Simulation summary

We ran LDA on TiIr4Cu [F-43m] and found that its N(E) within ~0.2 eV of EF is 1.161 states/eV per atom.
We ran r²SCAN-L on Sc5Ag4Cd [P4/mmm, No. 123] and found that its N(E) within ~0.2 eV of EF is 0.865 states/eV per atom.
When BiTeSe3 [P21/m, No. 11] (P = 1.5 GPa) is calculated with r2SCAN, the N(E) within ~0.2 eV of EF is 0.307 states/eV per atom.
When NbSi3C2Ge2 [P-4m2, No. 115] is calculated with OFR2 (remark: doubtful), the N(E) within ~0.2 eV of EF is 0.357 states/eV per atom.
When Fe2Ir2Co2GaSi [P-4m2, No. 115] is calculated with HSE03, the N(E) within ~0.2 eV of EF is 0.216 states/eV per atom, the DOS spin polarization near EF is 43.23 % and the largest single-site spin moment (m_max) is 3.439 Bohr magnetons.
We ran SG4 on TaPd6Al [P4/mmm] and found that its N(E) within ~0.2 eV of EF is 0.121 states/eV per atom.
We ran optB86b-vdW on Au3In [I4/mmm, No. 139] and found that its N(E) within ~0.2 eV of EF is 0.317 states/eV per atom and its avg. Fermi velocity vF is 10.60 10⁵ m/s.
We ran HSE06 on La5Ag4Cd [P4/mmm, No. 123] and found that its N(E) within ~0.2 eV of EF is 0.598 states/eV per atom.
We ran r2SCAN on Cd5Cu [Cmmm, No. 65] (P = 8 GPa) and found that its N(E) within ~0.2 eV of EF is 0.312 states/eV per atom.
We ran PBEsol+SOC on NaCl-type yttrium monoselenide (uniaxial [001] strain of +1.6%) and found that its N(E) within ~0.2 eV of EF is 0.523 states/eV per atom and its avg. Fermi velocity vF is 7.969 10⁵ m/s.
When PdAuSn [F-43m, No. 216] (at the lattice parameters of AgAuSn) is calculated with PBEsol, the N(E) within ~0.2 eV of EF is 0.507 states/eV per atom and the avg. Fermi velocity vF is 8.631 10⁵ m/s.
We ran HSE06 on B4N2PAs [Cm, No. 8] and found that its N(E) within ~0.2 eV of EF is 0.109 states/eV per atom.